DFT results

RPBE//r2SCAN+rVV10 gives the etch step (*Si)2(*SiH)Si(OH) + HBr(g) → (*Si)2SiBr(OH) + *SiH2 (HBr breaking the Si-Si dimer bond) on Si(100)-(2×1), with one OH and one H on each dimer, and every OH on the same side of the row (1.18 nm² cell) (remark: r2SCAN+rVV10 missed its lab check on barriers) an activation barrier relative to the adsorbed state of 1.17 eV, a transition-state energy relative to the separated reactants of 1.08 eV and a backward reaction barrier of 1.32 eV. RPBE//r2SCAN+rVV10 predicts that the reaction O-GaEt2* → O-GaHEt* + CH2=CH2 (β-hydride elimination; following O-H* + GaEt3 → O-GaEt2* + C2H6; the grafted Ga is bonded to one O and one OH of the surface) on α-cristobalite SiO2(101) with 4.9 single silanols per nm² (1.63 nm² cell) (remark: not checked against measurements) has an activation barrier of 1.80 eV and a barrier for the back reaction of the adsorbed products of 0.69 eV. r2SCAN+rVV10 gives the reaction N-SiH(NMe2)2* + H → N-SiH(NMe2)* + HNMe2 (ligand's removal by a hydrogen atom; following N-H* + SiH(NMe2)3 → N-SiH(NMe2)2* + HNMe2; the grafted Si is bonded to one NH of the surface) on β-Si3N4(0001) with 6.0 surface NH2 and 6.0 surface NH species per square nanometre (surface supercell of 1.50 nm²) (remark: not checked against measurements; the saddle covers only part of the step) an activation barrier relative to the adsorbed state of 0.17 eV, a transition-state energy relative to the separated reactants of -0.08 eV, a barrier for the back reaction of the adsorbed products of 0.11 eV and an overall kinetic barrier for reaction and desorption (largest cumulative climb between any state and a later one) of 0.27 eV. r2SCAN+rVV10 predicts that the etch step *IrCl3 + *Cl → IrCl4(g) (the Ir is an adatom, and takes Cl from the terrace) on Ir(111) with 5.9 Cl per nm² on its terrace (1.02 nm² cell) (remark: not checked against measurements) has an activation barrier of 0.49 eV and an E_TS − E_products(ads) of 0.05 eV. r2SCAN+rVV10 predicts that the reaction SiH4 → SiH3* + H* on a-HfO2 slab with 6.7 surface OH per nm² (supercell area of 1.19 nm²) (remark: this method missed its lab check on barriers; a higher saddle may lie on the way; one patch of a glass that a learned potential made; other bonds change too; the saddle covers only part of the step) has an activation energy from the adsorbed state of 0.81 eV and a transition-state energy relative to the separated reactants of 0.41 eV. r2SCAN+rVV10 predicts that the reaction Cl* + H* → HCl(g) (recombinative desorption) at the two atoms of one dimer (Si-Cl and Si-H) on Si(001)-(2×1):H with one Ga atom in the nearest like top-layer position not directly bonded to the reaction site, which is itself not part of the H coverage (no H on Ga, 2.36 nm² surface cell) (remark: this method missed its lab check on barriers; the saddle may be that of another motion) has an activation barrier of 2.81 eV, a barrier for the back reaction of the adsorbed products of 0.02 eV and an overall kinetic barrier for reaction and desorption (largest cumulative climb between any state and a later one) of 3.03 eV. RPBE//r2SCAN+rVV10 predicts that the reaction O-H* + O-ZrCl3* → (O)2ZrCl2* + HCl (later ligand exchange; following O-H* + ZrCl4 → O-ZrCl3* + HCl; the grafted Zr is bonded to one O and two OH of the surface) on hydroxylated (0001) surface of α-Al2O3 with a bridging OH density of 15.3 nm⁻² (surface supercell of 1.37 nm²) (remark: r2SCAN+rVV10 missed its lab check on barriers; other bonds change too) has an activation barrier of 1.48 eV, a reverse reaction barrier measured from an intermediate of 0.53 eV and an overall kinetic barrier for reaction and desorption (largest cumulative climb between any state and a later one) of 1.48 eV. r2SCAN+rVV10 gives the reaction CH3* + H* → CH4(g) (recombinative desorption) at two neighbouring top atoms (Al-CH3 and Ga-H) on otherwise H-covered GaN(0001) (H on three top atoms in four, 1.05 nm² cell) (remark: this method missed its lab check on barriers) an activation barrier of 2.23 eV. RPBE//r2SCAN+rVV10 gives the etch step (*Ge)SiCl3 + *Ge-Cl → *Ge-*Ge + SiCl4(g), where the two that stay were already bonded before the step (SiCl4 leaving, with a neighbour's Cl; once the site has reacted with 2 HCl) on Si0.5Ge0.5(100)-2×1 with one Cl saturating the dangling bond of each dimer atom (surface Si with pre-reaction bonds to Cl of 2.03, 2.03 and 2.04 Å and to Ge of 2.43 Å, of which the 2.43 Å one breaks, lateral cell area 1.22 nm²) (remark: r2SCAN+rVV10 missed its lab check on barriers; includes the strain of a crowded layer; one random arrangement of the alloy) an energy barrier of 0.50 eV. ωB97M-V//r2SCAN+rVV10 gives the reaction Mg(C5H5)2(g) + H* → MgC5H5* + C5H6(g) (exchange with a surface group; the molecule's C atom bonds to the surface group's H atom, and the rest of the molecule stays on the surface) at a surface N atom on hydrogen-covered Al0.25Ga0.75N(000-1) (θ_H = 0.75 ML, cell area 1.04 nm²) (remark: not checked against measurements; crowded by its periodic images; one random arrangement of the alloy) an energy barrier measured from an intermediate of 1.58 eV, a transition-state energy relative to the separated reactants of 0.45 eV and a reverse reaction barrier measured from an intermediate of 0.60 eV. r2SCAN+rVV10 predicts that the reaction WCl5 → WCl4* + Cl* at a full inhibitor layer of acetic acid (bound by AcOH → C2H3O2* + ½ H2; 7.4 per nm²) on bare (110) face of tungsten (supercell area of 1.48 nm²) (remark: not checked against measurements; from a constrained structure, not a true saddle; the adsorbed precursor is ionized, so this holds only at about one per cell) has an activation energy from the adsorbed state of 5.33 eV. r2SCAN+rVV10 predicts that the reaction B-O + H2O → B-OH + H-O of one molecule with one B-O bond in BSG dielectric containing four boron atoms per 15 silicon atoms (represented by Si30B8O72) (at the bond giving the lowest saddle point located) (remark: barely checked against measurements; the glass is a bond-switching model; probably about 0.2 eV too low, to judge by coupled cluster on molecules) has an energy barrier relative to the most stable pre-reaction complex at the bond of 0.83 eV.